Simulation summary

Ga2SSe2 (space group Cm), (010) surface, 7.5 Å film | HSE12s | theoretical minimum direct energy gap: 3.227 eV